Simulation summary

boundary diffusion of the substitutional-Cu/Ni-site-vacancy pair along the Σ3 (111) symmetric tilt boundary with [1-10] tilt axis in CsCl-type NiAl | RPBE (remark: not checked against measurements) | E_segr vs the same defect in bulk NiAl (<0 = bound): -0.38 eV